* V₂MnPd₈, (100)-cut slab, ≈13-Å-thick layer with the outermost Pd substituted by Ag, indices in the ordered crystal's lattice basis: r2SCAN meta-GGA computed electronic band gap 0.00 eV
* Nb₅Te in Cmmm, orthorhombic: HSE06 hybrid DFT electronic DOS in a window of about ±0.2 eV centered on the Fermi energy 0.494 states/eV per atom